the gas-phase reaction AlH(CH3)I → AlHI + CH3 was studied in a collision-limit estimate on CCSD(T)//PBE0-D3(BJ) with Lindemann falloff (remark: not checked against measurements), where its log10 of the upper-bound rate coefficient in s⁻¹ (300 °C, 100 Pa N2 buffer gas) equals -13.9.
Within r2SCAN on r2SCAN+rVV10 geometries, the reaction Si-OH + H2O → Si-OH + H2O of one molecule with one Si-OH bond in amorphous SiO2 with one OH group per six Si atoms (Si36O75H6 model) (single typical site, bond length 1.6 Å, target Si coordination: 4 O, leaving O coordination: 1 H and 1 Si, angle to the bond at O: 126°) (remark: barely checked against measurements; the glass is a bond-switching model; probably about 0.2 eV too low, to judge by coupled cluster on molecules) is found to have a barrier height ΔE‡ relative to the infinitely separated molecule and glass of 1.02 eV.
Within HSE06 on r2SCAN+rVV10 geometries, Mg-Nb co-doped wurtzite GaN with 16.7% Mg and 8.33% Nb on the cation sites (unstressed, one Ga36Mg8Nb4N48 SQS, uniform polarity inversion across the flat-layer hexagonal state) (remark: not checked against measurements) is found to have a switching barrier Eb of 324.2 meV per formula unit.
interstitial O in amorphous In-Ga oxide (In:Ga = 1:5) (at a site where it rests at charge 0 as a peroxide ion, with O bonded to Ga at 1.96 Å, Ga at 1.98 Å, and O bonded to In at 2.06 Å, In at 2.26 Å) was studied in r2SCAN (remark: a learned potential made the glass; not checked against measurements, and a related check on crystals missed; a single hole may be bound too weakly; one site in one model), where its effective U parameter (correlation energy) equals -0.37 eV.
Within B2GP-PLYP-D3(BJ)//ωB97X-D3(BJ), the dissociation of gaseous InCl2(NC4H8) into InCl2 and NC4H8 (ligand: pyrrolidino) (remark: not checked against measurements) is found to have a bond cleavage energy at 0 K of 2.38 eV.
An O atom (bonded to 2 In and 2 Zn; 3.18 Å from the defect) at an O vacancy (charge +2; the missing O was bonded to 1 Ga and 3 Zn; nearest metals Zn at 2.1 Å, Zn at 2.1 Å, Ga at 2.1 Å, Zn at 2.3 Å and Ga at 3.1 Å) in InGaZnO4 in the amorphous state was studied in r2SCAN (remark: not checked against measurements; a learned potential made the glass; without the cell's charged background, about 0.2 eV higher per unit of positive charge; with the core hole its sign may differ), where its initial-state O 1s core-level binding energy shift relative to the O average in the defect-free film equals 0.61 eV and its defect-induced initial-state shift in the O 1s binding energy of the same atom equals 0.04 eV.
V_O defect in amorphous In-Ga-Zn oxide, In/Ga/Zn = 1/2/1 (averaged over O sites with 3 Ga + 1 Zn neighbours) was studied in r2SCAN (remark: a learned potential made the glass; not checked against measurements), where its E − ⟨E⟩ over O sites at q = +2 equals -0.18 eV.
Within r2SCAN+rVV10//rev-vdW-DF2, the reaction SiF3CH3* → CH3* + SiF3* on Si-terminated CoSi2(111) (remark: the same calculation in rev-vdW-DF2 missed its lab check) is found to have a reaction barrier measured from the adsorbed reactant of 2.01 eV and a transition-state level on the energy profile, with the gas-phase reactant as zero of 1.71 eV.
1/2[1-10](111) slip in cadmium sulfide (CdS) (space group F-43m) (cut through the narrowly spaced double layer, i.e. the glide set) was studied in r2SCAN (remark: not checked against measurements), where its unstable stacking energy, atoms relaxed laterally as well as along the fault normal equals 613 mJ/m² and its normalized displacement at the GSFE curve maximum, with sideways relaxation also allowed equals 0.25.
the bimolecular gas-phase exchange IrF6 + BCl3 → IrClF5 + BCl2F was studied in PBE0-D3(BJ)//ωB97X-D3(BJ) (remark: not checked against measurements; strong spin-orbit coupling is left out), where its transition-state enthalpy at 298 K (relative to the separated reactants, quartet path, step 2 of 2) equals 83.4 kJ/mol.
the reaction CH2CCHCCH2* → CH2CCHCCH* + H* on Mo(111) was studied in harmonic transition-state theory on optB88-vdW//rev-vdW-DF2 (remark: the same calculation in rev-vdW-DF2 missed its lab check on barriers), where its log10 of the forward rate coefficient in s⁻¹ at 200 °C equals 9.2, its log10 of the forward rate coefficient in s⁻¹ at 300 °C equals 9.8, its log10 of the forward rate coefficient in s⁻¹ at 400 °C equals 10.3 and its log10 of the reverse rate coefficient in s⁻¹ per surface site at 300 °C, for unit coverages of the reacting species equals 7.0.
Within rev-vdW-DF2, a single Ag_Ru defect on a site 2.3 Å under the stepped (10-15) surface of Ru (remark: this method missed its lab check on pure metals) is found to have a formation energy of substitutional Ag on the Ru site (referenced to the elemental solids) of 1.84 eV and an E_segr from a like site at 3.9 Å depth to this site (negative if exothermic) of 0.16 eV.
The point defect Va_{Al} in theta-alumina (charge -1, spin 1, on the Al site with 4 O at a mean 1.77 Å, about C2h symmetry, nucleus: Al with 6 O at 1.89 to 1.96 Å, part of the defect, 3.61 Å from the atom with the most spin) was studied in HSE06, where its ²⁷Al nuclear quadrupole coupling constant (NQCC) equals 6.64 MHz, its asymmetry parameter of the electric-field-gradient (EFG) tensor equals 0.46 and its spin density integrated over the atom's Voronoi cell equals -0.001 electrons.
Within r2SCAN+rVV10, the etch step (*Si)SiF3 + F(g) → *Si• + SiF4(g) (F• breaking the last Si-Si back bond; once the site has reacted with 2 HF) on Si(111), with one H on each top Si atom (1.15 nm² cell) (remark: this method missed its lab check on barriers; its electronic state is in doubt; no saddle was found; semilocal DFT tends to lower or remove radicals' barriers) is found to have an Ea,overall (largest rise from any state to a later one, incl. desorption) of 0.20 eV.
Within LDA on r2SCAN geometries, slip by [100] on (001) in NiSi2 (space group Fm-3m) (between atomic planes 1.39 Å apart, under 3% tensile strain along the plane's normal, counting the work against that constant stress) (remark: not checked against measurements) is found to have an unstable stacking energy, atoms relaxed laterally as well as along the fault normal of 1450 mJ/m².
A Hf atom (in C6H16HfN2; bonded to 2 N, and to 3 O of the surface) of the adsorbed product of the step O-H* + O-Hf(NEtMe)3* → (O)2Hf(NEtMe)2* + HNEtMe (earlier: Hf(NEtMe)4 binds at O-H and loses NEtMe as HNEtMe) on hydroxylated m-HfO2(-111) with terminal and bridging OH coverages of 2.3 and 2.3 nm⁻² (adsorbate coverage of 0.76 per nm²) was studied in PBEsol ΔSCF on r2SCAN+rVV10 geometries (remark: its lab check passed, but had no case like this; the product may have lower forms; less sure for a transition metal in a compound), where its ΔEB(Hf 4f7/2) relative to the substrate line equals -0.71 eV.
the gas-phase reaction P(CH3)3 → P(CH3)2 + CH3 was studied in r2SCAN-D4//PBE0-D3(BJ), where its ΔH_rxn at 298 K equals 281.7 kJ/mol.
Within rev-vdW-DF2//r2SCAN+rVV10, the reaction OH* + triazole → C2H2N3* + H2O (triazole = 1,2,4-triazole) on a-SiO2 (4.1 OH/nm²) (supercell area of 1.45 nm²) (remark: not checked against measurements; one patch of a glass that a learned potential made; the slab has a lower form) is found to have a reaction energy to the adsorbed products, relative to the separated reactants of -0.25 eV, an E(separated products) − E(separated reactants) of 0.46 eV, an overall reaction energy, separated reactants to separated products (annealed surface) of 0.26 eV and a product desorption energy of 0.71 eV.
Within rev-vdW-DF2, the formation of MoNCl* and HCl* from Mo(HCl)NCl* on the Mo/N-terminated (001) facet of β-phase Mo2N (remark: this method missed its lab check) is found to have a reaction barrier measured from the adsorbed reactant of 0.37 eV.
the conversion of H2O* + O* to 2 OH* on the Si-terminated NbSi2(10-12) slab was studied in r2SCAN+rVV10//rev-vdW-DF2 (remark: not checked against measurements; the surface itself rearranges), where its surface reaction energy ΔE, each adsorbate in its own cell equals -0.74 eV.
the gas-phase dissociative ionization e⁻ + CF3COMe → CF3CO⁺ + CH3 + 2 e⁻ (parent molecule: 1,1,1-trifluoroacetone) was studied in CCSD(T)//ωB97X-D3(BJ), where its thermodynamic threshold (T = 0 K) equals 12.34 eV.
Antisite vanadium on the Al sublattice in vanadium trialuminide (Al3V) (space group I4/mmm) (TiAl3 prototype, Wyckoff site with 4 equivalent positions per conventional cell, site symmetry -4m2) was studied in RPBE + dilute-defect thermodynamics (remark: not checked against measurements), where its effective defect formation energy E_f,eff from the local Arrhenius slope of concentration at 300 °C, stoichiometric compound equals 1.45 eV, its Arrhenius formation energy at 300 °C in Al-rich material (0.2 at.% excess Al) equals 3.01 eV and its Arrhenius formation energy at 300 °C in V-rich material (0.2 at.% excess V) equals 0.28 eV.
Within r2SCAN+rVV10, HfO2 (polar orthorhombic, No. 29) doped with Ta on 6.25% of cation sites and N on 3.12% of anion sites (σ = 0, Hf30Ta2O62N2 SQS (one configuration), monodomain, direction 1 = longest axis, direction 3 = +P defined from the fluorite structure) (remark: not checked against measurements) is found to have a piezoelectric coefficient d33 of -1.7 pm/V, a piezoelectric coefficient d31 of -3.2 pm/V, a piezoelectric coefficient d32 of -2.0 pm/V, a piezoelectric coefficient d15 of -3.1 pm/V, a piezoelectric coefficient d24 of 7.0 pm/V and a d33,f of a substrate-clamped film along the c axis of -3.25 pm/V.
The reaction Zr(hfac)* + F* + Hhfac(g) → Zr(hfac)2* + HF(g) at a top Zr atom (originally bonded to 6 F) on ZrF4 (amorphous) (cell area 1.39 nm²) was studied in r2SCAN+rVV10 (remark: not checked against measurements; crowded by its periodic images; one site of one small amorphous model), where its energy of reaction for ligand uptake equals -0.59 eV.